First-principles data

crystal  space group  functional  result
Be₂Pd₂Sr  #139  r2SCAN meta-GGA  density 6.19 g/cm³; cohesive energy 3.90 eV/atom; states at Fermi level 0.271 per eV per atom
Hg₂MgS₄Zn  #115  at 0 K, r2SCAN  largest clamped Pockels coefficient r 10.07 pm/V; largest clamped n³r 157.2 pm/V; clamped n³r over the permittivity along the field in the best direction 10.64 pm/V